Formula, System, Theory, Remark, Bader charge of Hf (ground state) [e], "Bader charge of Hf (with the core hole, counting its charge) [e]"
"hydroxyl-terminated monoclinic HfO2 (-111) (terminal OH: 2.3 nm⁻², bridging OH: 2.3 nm⁻², H2O: 2.3 nm⁻²)", "surface Hf atom (bonded to 8 O; 2.1 Å below the adsorbate-free surface's top heavy atom) beside reacted F2 (split into 2 × F (on Hf)), coverage 0.76 per nm²", r2SCAN on r2SCAN+rVV10 geometries, other products may be lower, 2.68, 2.82